{"compound": "bare TiN(100)", "system": "surface Ti atom (bonded to 5 N, and to N of the adsorbate; level with the adsorbate-free surface's top heavy atom; one of 2 alike) beside the adsorbed product of the step N2H4 → NHNH2* + H* (N2H4 dissociates at a bond to H), coverage 0.86 per nm²", "method": "PBEsol ΔSCF on r²SCAN+rVV10 geometries", "remark": "its lab check passed, but had no case like this; the program warned about the relaxation's electronic state; the product may have lower forms", "Ti 2p3/2 relative binding energy (substrate line set to zero) [eV]": 0.21}
{"compound": "hydroxylated (001) surface of anatase TiO₂ with 4.7 terminal OH groups per nm²", "system": "Ti atom (in Br2Ti; bonded to 2 Br, and to 2 O of the surface) of the adsorbed product of the step O-H* + O-TiBr3* → (O)2TiBr2* + HBr (earlier: TiBr4 binds at O-H and loses Br as HBr), adsorption density 0.78 nm⁻²", "method": "PBEsol ΔSCF on r²SCAN+rVV10 geometries", "remark": "its lab check passed, but had no case like this; the real surface's full reconstruction is left out; the product may have lower forms; less sure for a transition metal in a compound", "Ti 2p3/2 relative binding energy (substrate line set to zero) [eV]": -0.54}